First-principles data

O at a regular Si–Si bond near the interface of SiO$_{2}$ on Si$_{0.5}$Ge$_{0.5}$(001) held at the Si lattice constant by strain, 1.6 Å into the Si0.5Ge0.5 from interface 1 / HSE06 (remark: one site in one model; not checked against measurements) / energy required to remove the O atom to a free neutral atom at fixed defect charge 0 7.05 eV / binding energy relative to an isolated O atom (positive if bound) with the Fermi level at the valence band maximum of Si$_{0.5}$Ge$_{0.5}$ 7.05 eV / binding energy relative to an isolated O atom with the Fermi level at midgap of Si$_{0.5}$Ge$_{0.5}$ (positive = bound) 7.05 eV / energy released on binding a free O atom with the Fermi level at the bottom of the Si$_{0.5}$Ge$_{0.5}$ conduction band 7.05 eV
the gas-phase dissociative electron attachment e⁻ + WF5(NiPr2) → WF5⁻ + NiPr2 / ωB97M-V//ωB97X-D3(BJ) (remark: not checked against measurements) / 0 K thermochemical limit for the reaction 0.56 eV
a bilayer of GaSe-type GaInS2 (S-In-Ga-S from the bottom) on SnSe2 in AbC BccB stacking, sites lettered from the bottom, anions in capitals, strained to a common lattice / rev-vdW-DF2 (remark: not checked against measurements) / VB edge position relative to E$_{vac}$ on the upper side -5.758 eV / E$_{CBM}$ − E$_{vac}$ (top side) -5.157 eV
hydrolysis of the Sc–O bond in the Sc$_{2}$O$_{3}$ cluster model ScF$_{2}$(H$_{2}$O)-OSc(OH)$_{2}$(H$_{2}$O) by H2O in aqueous solution, 3 further explicit waters, in pure water, hydrolysis / ωB97M-V/C-PCM//B3LYP-D4 (remark: this method missed its lab check; the metal has fewer neighbors than in many solids, so may react far more easily than its film; the metal may hold too few waters; ωB97M-V's barriers on metals are below measured ones; forms with a further bridge, which can be much lower, were left out) / activation free energy at 25 °C (largest rise from the reactants or any earlier minimum) 51.0 kJ mol⁻¹ / log10 of the Eyring rate constant per bond (s⁻¹) in pure water at 25 °C 3.9
bare Ta(110) surface, surface Ta atom (bonded to 10 Ta, and to O of the adsorbate; level with the adsorbate-free surface's top heavy atom; one of 2 alike) beside intact adsorbed HCOOH, coverage 0.81 per nm² / RPBE ΔSCF on r2SCAN+rVV10 geometries / E$_{B}$(Ta 4f7/2) (E$_{F}$ = 0, calibrated to one experimental line) 22.20 eV / Ta 4f7/2 binding energy shift relative to the substrate peak 0.63 eV
reaction Cu(hfac)2(g) + 4 H2O(g) → Cu(s) + Hhfac(g) + 3 CO2(g) + C2H2(g) + 6 HF(g), Hhfac: hexafluoroacetylacetone (enol), hfac: hexafluoroacetylacetonate / ωB97M-V with measured sublimation enthalpies (remark: this method missed its lab check) / ΔH$_{rxn}$(298 K) -0.31 eV
m-HfO$_{2}$ (101) slab in vacuum (P21/c, 8 cation layers), with 3 H2O taken up on each face per 41 Å² cell / r2SCAN+rVV10 (remark: this method missed its lab check) / surface energy per unit area (mean of both faces, relative to the crystal and free H2O at 0 K) 0.1 J/m² / E$_{ads}$ per H$_{2}$O on the clean slab (negative if exothermic) -1.739 eV
the reaction Rh(C2H4)2(acac)(g) + 3/14 CH3OH(g) → Rh(s) + 5/7 Hacac(g) + 17/7 C2H4(g) + 3/14 HCHO(g) + 4/7 CO(g), Hacac: acetylacetone (enol), acac: acetylacetonate / r2SCAN+rVV10//rev-vdW-DF2 (remark: this method missed its lab check, putting depositions too far uphill) / ΔE$_{elec}$ of reaction 1.55 eV / reaction free energy ΔG(T = 200 °C, p$_{i}$ = 1 bar for each gas) -0.73 eV / reaction free energy ΔG(T = 300 °C, p$_{i}$ = 1 bar for each gas) -1.16 eV / reaction free energy ΔG(T = 400 °C, p$_{i}$ = 1 bar for each gas) -1.58 eV
pristine Ru(0001), band of the antisymmetric C-H stretch of CH3 bonded to O (2 modes per cell) at the reacting site before the step OMe* → H2C=O* + H* (earlier: OMe is adsorbed alone), 1.0 nm² cell / r2SCAN+rVV10 (remark: not checked against measurements) / out-of-plane IR intensity per cell 0.0 km/mol
clean (10-10) facet of GaN, ordered monolayer of the carboxylic acid C12H24O2 (R-COOH → RCOO* + H*, R = undecyl, H* on a surface anion), 2.43 molecules per nm², 2 per cell / rev-vdW-DF2 (remark: not checked against measurements) / average reaction energy per adsorbate (uncoated surface and gas as reference, negative = favourable) -4.15 eV / areal reaction energy ΔE/A (uncoated surface and gas as reference, ΔE < 0 favorable) -10.1 eV/nm²
O_i in a-InGaZnO$_{4}$, at a site where it rests at charge 0 as a peroxide ion, with O bonded to Ga at 1.88 Å, Zn at 2.07 Å, and O bonded to Zn at 2.00 Å, Zn at 2.22 Å, Fermi level at the conduction band minimum, against ½O2 / DD-PBE0 (remark: a learned potential made the glass; not checked against measurements, and a related check on crystals missed; a single hole may be bound too weakly; one site in one model; includes a lasting rearrangement of the glass; a lower form of another sort isn't counted) / formation energy at charge -1 -0.07 eV
Si$_{0.5}$Ge$_{0.5}$(100) with Si–OH and Ge–H on every dimer, alternating between the two sides of the row, etch step (*Ge)(*GeH)(*Si)Si(OH) + HF(g) + H2O(g) → (*Ge)(*Si)SiF(OH) + *GeH2 + H2O(g) (HF breaking the Si-Ge dimer bond, with H2O as the proton's relay), at the Si that starts bonded to O at 1.66, Si at 2.36, Ge at 2.40 and Ge at 2.46 Å, whose 2.46 Å bond breaks, 1.22 nm² cell / r2SCAN+rVV10 (remark: one random arrangement of the alloy) / length of the newly formed Si–F bond in the product 1.61 Å / length of the newly formed Ge–H bond in the product 1.53 Å